{"formula": "D03 NiFe3 (110)", "case": "6.0 Å film", "xc": "EAM (force field)", "surface energy [J/m2]": 1.6}
{"formula": "L10 FeNi (110)", "case": "10.5 Å film", "xc": "PBEsol", "work function [eV]": 4.7}
{"formula": "GaS", "case": "neutral Ga vacancy in a sheet, 36-atom cell", "xc": "PBE", "remark": "doubtful", "work function [eV]": 5.8}
{"formula": "Al2NiCo", "sg": "No. 225", "case": "Ag on the Co site, 1 in 8", "xc": "PBE", "density of states within about 0.4 eV of the Fermi level [states/eV per atom]": 0.541, "spin polarisation near the Fermi level [%]": -14.25, "net spin moment of the cell [μB]": 4.448, "largest spin moment on one atom [μB]": 0.586}
{"formula": "CoO8I2", "sg": "R-3", "case": "sheet, 1 layer", "xc": "rev-vdW-DF2", "work function [eV]": 8.1}
{"formula": "MnNb", "sg": "No. 166", "xc": "PBE", "volume [Å³/atom]": 15}
{"formula": "NbTa2Ge4Si2", "case": "(001)-oriented slab, about 13 Å thick (on the ordered crystal's own axes), with C for the outermost Ge", "xc": "PBEsol", "density of states within about 0.2 eV of the Fermi level [states/eV per atom]": 0.420}
{"formula": "Ti3C2Ge", "sg": "No. 194", "case": "In on the Ge site, 1 in 8", "xc": "PBEsol", "lattice constant a [Å]": 3.070, "lattice constant c [Å]": 17.86, "mean distance from the doped site to its 12 nearest neighbours [Å]": 2.944, "change in volume per atom [%]": 1.150}
{"formula": "NaCl-type yttrium monosulphide", "xc": "LDA", "density of states within about 0.4 eV of the Fermi level [states/eV per atom]": 0.404}
{"formula": "Al2Ga2P3As", "sg": "Amm2", "xc": "r2SCAN", "elastic Debye temperature [K]": 455.2}
{"formula": "fluorite europous fluoride (111)", "case": "6.6 Å film", "xc": "PBEsol", "mean distance to the nearest neighbour [Å]": 2.436, "distance between the film's outermost nuclei [Å]": 4.809, "shortest distance between two atoms [Å]": 2.420}
{"formula": "BaSrCaReS6", "sg": "I-4", "xc": "PET-OMat-S (machine-learned potential)", "energy of formation [eV/atom]": -1.2}
{"formula": "Ga3AsSb2", "sg": "No. 119", "case": "neutral Sb antisite on the Ga site (next to 4 Sb), 30-atom cell", "xc": "PBEsol", "mean outward shift of the defect site's first shell of neighbours [Å]": 0.261, "largest shift of a host atom [Å]": 0.262}
{"formula": "Ni2LaP2 (100)", "sg": "No. 139", "case": "6.0 Å film", "xc": "PET-OMat-S (machine-learned potential)", "surface energy [J/m2]": 1.2}
{"formula": "Sc2O3", "sg": "Pbcn", "xc": "SCAN", "mean electron mass [m_e]": 1.41}
{"formula": "AlGa5N6", "sg": "No. 8", "case": "Si on the Ga site (site 2 of 5), 1 in 20", "xc": "PBE", "substitution energy [eV]": 0.0}
{"formula": "zinc blende gallium monophosphide (110)", "sg": "No. 216", "case": "9.6 Å film", "experimental value": "bulk GaP (zincblende, F-43m): band gap = 2.25 eV (indirect)", "xc": "HSE06@PBE", "calculated band gap [eV]": 1.6}
{"formula": "Hf2CSi", "sg": "Imm2", "case": "(100) surface, 9.3 Å film", "xc": "PBEsol", "surface energy [J/m2]": 2.0}
{"formula": "Sn8AuPd", "sg": "No. 5", "case": "Bi on the Sn site (site 1 of 2), 1 in 24", "xc": "PBE", "density of states within about 0.4 eV of the Fermi level [states/eV per atom]": 0.401}
{"formula": "gallium monotelluride (GaTe)", "case": "isolated sheet", "xc": "r2SCAN", "electron affinity [eV]": 3.7}
{"formula": "Zn2AsI (11-20)", "sg": "No. 156", "case": "8.3 Å film", "xc": "PBEsol", "electron affinity [eV]": 3.6}
{"formula": "ZnRbBr3 (10-10)", "sg": "No. 194", "case": "12.7 Å film", "xc": "PBEsol", "ionization energy [eV]": 5.6}
{"formula": "Bi3Pt2Sb (0001)", "sg": "No. 148", "case": "4.0 Å film", "xc": "LDA", "work function [eV]": 4.1}
{"formula": "Ta2K4Sb2O11N", "sg": "No. 38", "case": "close pair", "xc": "LDA", "remark": "doubtful: it includes the strain energy of another functional's geometry", "interaction energy of the pair (negative for attraction) [eV]": -0.514}
{"formula": "InSc2Y3N6", "case": "(010)-oriented slab, about 7 Å thick ({110} on the underlying tetragonal axes), with La for the outermost Y", "xc": "HSE06", "electron affinity [eV]": 1.5}
{"formula": "Ga2S2Te (100)", "sg": "No. 109", "case": "7.2 Å film", "xc": "PET-MAD-S 1.6 (machine-learned potential)", "surface energy [J/m2]": 0.5}
{"formula": "CoTe2", "sg": "Pa-3", "case": "(110) surface, 6.7 Å film", "xc": "LDA", "work function [eV]": 5.0}
{"formula": "WC-type molybdenum monophosphide (11-20)", "case": "8.0 Å film", "xc": "SevenNet-0 (machine-learned potential)", "surface energy [J/m2]": 1.5}
{"formula": "TiHfSi2 (010)", "sg": "No. 11", "case": "5.5 Å film", "xc": "AM05", "density of states within about 0.2 eV of the Fermi level [states/eV per atom]": 0.543}
{"formula": "Ru2GeSi", "sg": "No. 31", "xc": "PBEsol", "lattice constant a [Å]": 2.975, "lattice constant b [Å]": 5.864, "lattice constant c [Å]": 6.375, "density [g/cm³]": 9.045, "mean distance to the nearest neighbour [Å]": 2.455, "shortest distance between two atoms [Å]": 2.436}
{"formula": "AlGa3P4", "sg": "No. 38", "case": "Pb on the Ga site (site 2 of 2), 1 in 12", "xc": "PBE", "lattice constant a [Å]": 3.930, "lattice constant b [Å]": 7.861, "lattice constant c [Å]": 11.12, "mean distance from the doped site to its 4 nearest neighbours [Å]": 2.682, "change in volume per atom [%]": 2.824}
{"formula": "GaInSSe", "sg": "No. 160", "case": "Pb on the In site, 1 in 7", "xc": "PBE+D3(BJ)", "lattice constant a [Å]": 3.826, "lattice constant c [Å]": 24.06, "mean distance from the doped site to its 4 nearest neighbours [Å]": 2.770, "change in volume per atom [%]": 1.449}